According to AM05, Hf3Sb in Pm-3n has a density of states within about 0.2 eV of the Fermi level of 1.147 states/eV per atom.
At the PBEsol level, InAl in Pmmn shows a density of 5.498 g/cm³, a mean distance to the nearest neighbour of 2.934 Å, a lattice constant a of 3.056 Å, a lattice constant b of 3.867 Å, a lattice constant c of 7.247 Å and a mean distance from the Al site to its 12 nearest neighbours of 3.062 Å.
According to PBEsol, HfCuGa5 in P4/mmm (remark: without LO-TO splitting) has a highest zone-center phonon of 234 cm-1.
At the MACE-MPA-0 (machine-learned potential) level, NaScAg2Cl6 in R3 shows a formation energy of -1.5 eV/atom.
According to TASK, BaNiZnCl6 in P312 has a largest spin moment on one atom of 1.639 μB.
According to HSE06, TiAgZn2 in Fm-3m (using the ZrAgZn2 cell parameters) (remark: without LO-TO splitting) has a highest zone-center phonon of 201 cm-1.
At the rVV10 level, YBr3 (yttrium(III) bromide) in C2/m shows a lowest optical phonon at the zone centre (negative if imaginary) of 42.04 cm⁻¹.
According to mBEEF, Zn2SiO4 (zinc orthosilicate) in I-42m (under uniaxial strain of +0.5% in the [001] direction) has an energy relative to the unstrained cell of 0.007 meV/atom and a uniaxial stress, positive in tension of 0.218 GPa.